First-principles data

According to r2SCAN meta-GGA, Fe3Zn [P42/mcm] has a bulk modulus of 151 GPa. At the DFT (PBEsol) level, Ga6Sr4O13 [I-43m] shows a bulk modulus of 86 GPa.